DFT results

## Na + Bi system (two neutral atoms in free space), lowest electronic state found, head-on collision, vs. center-of-mass energy
scalar-relativistic CCSD(T) results
remark: not checked against measurements
distance of closest approach at 1000 eV: 0.557 Å
distance of closest approach at 3000 eV: 0.383 Å

## α-cristobalite SiO2(101) terminated by 4.9 non-geminal single silanol groups per nm², reaction O-H* + RuCp2 → O-Ru(C5H5)* + CpH (first ligand exchange), 1.63 nm² surface cell
r2SCAN+rVV10 results
zero-point vibrational energy (ZPVE) correction to the barrier height, measured from the adsorbed state: -0.06 eV
ZPE correction to the transition state energy, referenced to the separated reactants: -0.05 eV
zero-point correction to E_ads before reaction: 0.01 eV
zero-point energy correction to the reaction energy from the separated reactants to the separated products: -0.07 eV

## gaseous RuCl4, name: ruthenium tetrachloride
r2SCAN-D4//ωB97X-D3(BJ) results
remark: a ground state's spin is unsure
electronic energy difference E(quintet) − E(singlet): -0.03 eV
electronic energy of the triplet state with respect to the singlet state: 0.19 eV

## Cu/Cu via interface, fcc (111) on both sides, with 7.5 Cl atoms/nm² at the interface, aligned leads with parallel close-packed rows, layers given bottom to top
r2SCAN results
remark: this method missed its lab check; an idealized interface
interface-stack work of separation, weakest plane: 0.26 J m⁻²

## the reaction CH3C(CH2)NC* → CH3C(CH2)N* + C* on Ni/Si-terminated NiSi(111)
harmonic transition-state theory on optB88-vdW//rev-vdW-DF2 results
remark: the same calculation in rev-vdW-DF2 missed its lab check on barriers; the surface itself rearranges; the barrier may be far too high, as the path may not begin at the reactant's lowest pose
base-10 logarithm of the forward reaction rate constant in s⁻¹ at 200 °C: 0.5
base-10 logarithm of the forward reaction rate constant in s⁻¹ at 300 °C: 2.9
base-10 logarithm of the forward reaction rate constant in s⁻¹ at 400 °C: 4.6
common logarithm of the rate constant of the back reaction in s⁻¹ per site, at 300 °C and unit coverages: -1.1

## In,Ta-codoped polar orthorhombic HfO2 (Pca2₁) with 3.12% In and 3.12% Ta on the cation sites, zero stress, single Hf30InTaO64 SQS, single domain, axis 1 ∥ long axis, axis 3 ∥ P (fluorite reference)
LDA results
remark: not checked against measurements
piezoelectric constant e33: -1.47 C/m²
piezoelectric constant e31: -1.37 C/m²
piezoelectric constant e32: -1.36 C/m²
piezoelectric constant e15: -0.17 C/m²
piezoelectric constant e24: 0.70 C/m²

## InP(100)-(2×2), ending in P dimers with one H each, etch step *PH + HBr(g) → Br (on 2 In) + *PH-H (HBr splitting its H-Br bond), 1.39 nm² surface cell
r2SCAN+rVV10 results
remark: not checked against measurements
reaction barrier with respect to the adsorbed reactant: 0.56 eV
E_TS relative to the separated reactants: 0.08 eV
activation energy of the reverse reaction: 1.33 eV

## β-silicon nitride, carbon substituting for silicon, off-centre C configuration, q = -2, n_def = 1 × 10^20 cm^-3, phonon–electron scattering omitted, directional avg.
PBEsol (partly with r2SCAN force constants) + T-matrix and Boltzmann transport results
remark: the same calculation in r2SCAN missed its lab check on dopants that give free carriers; the defect's scattering is probably a little low; this method makes the pure crystal's conductivity far too high
κ_L (300 K, defect IFC perturbation only): 89.4 W m⁻¹ K⁻¹

## silicon (Si), carbon at an interstitial site paired with a substitutional indium atom, charge -1, atom: C with 3 Si at 1.76 to 1.78 Å, part of the defect
PBEsol ΔSCF on r2SCAN geometries results
remark: such values missed their lab check; one k-point can split like atoms by about 0.3 eV
C 1s BE shift referenced to the carbon-on-silicon defect with charge 0: -2.70 eV

## perovskite (BaZrO3)_8 containing 6 substitutional Ca at Ba positions, single SQS, zero stress, space group P42mc
DD-PBE0 on r2SCAN+rVV10 geometries results
remark: not checked against measurements
calculated energy band gap: 5.68 eV

## L12 ScPd3 in Pm-3m
r2SCAN + Boltzmann transport with electron-phonon scattering results
remark: this method missed its lab check
phonon contribution to the electrical resistivity at 295 K: 11.1 μΩ·cm
electron mean free path λ at 295 K, from the ρλ product and the phonon-limited resistivity: 10.8 nm

## monoclinic Hf0.5Zr0.5O2, space group P21/c, with Te substituted on 6.25% of the cation sublattice, fully relaxed, single Hf15Zr15Te2O64 SQS
PBEsol results
remark: not checked against measurements
ε_∞ (mean): 5.28

## interstitial O in amorphous In-Ga-Zn oxide (In:Ga:Zn = 5:1:6), at a site where it rests at charge 0 as a peroxide ion, with O bonded to In at 2.24 Å, In at 2.31 Å, Zn at 2.42 Å, and O bonded to In at 2.20 Å, In at 2.31 Å, In at 2.35 Å
DD-PBE0 results
remark: a learned potential made the glass; not checked against measurements, and a related check on crystals missed; one site in one model
(0/2−) CTL below the CBM: 0.92 eV
(0/2−) CTL above the VBM: 2.00 eV

## the C11b MoSi2(110) / 7.1 H atoms per nm² / C11b MoSi2(110) junction, listed from the bottom up, close-packed rows parallel
r2SCAN results
remark: an idealized interface; a lower structure may exist
average Bader charge per H atom in the interlayer: -0.38 e
shortest H–Si interatomic distance: 1.80 Å
shortest H–Mo interatomic distance: 1.76 Å

## FE BaTiO3 (tetragonal, P4mm, (001) orientation) between the Rh-terminated faces of two RhAl(001) electrodes shorted together, BaO-terminated film of 17 cation planes, RhAl electrodes (CsCl structure) coherently strained to the film, sharp interfaces, monodomain
RPBE on r2SCAN+rVV10 geometries results
remark: the same calculation in HSE06 missed its lab check; the electrode is strained by up to 5.7%
electron Schottky barrier height with polarization pointing away from the interface: 0.37 eV
Schottky barrier for electrons Φ_Bn (P toward the contact): 0.43 eV
hole Schottky barrier height with polarization pointing away from the interface: 1.54 eV
Schottky barrier for holes Φ_Bp (P toward the contact): 1.48 eV

## Mo_Si in TaSi2(10-12) (Si-terminated, top-plane site), Mo shifts off the site during geometry optimization
RPBE on rescaled rev-vdW-DF2 geometries results
remark: the same calculation in rev-vdW-DF2 missed its lab check on pure metals
substitution energy of Mo for Si relative to bulk Mo and bulk Si: 2.26 eV
segregation energy relative to the equivalent site 4.2 Å below the surface (negative if this site is favored): 0.21 eV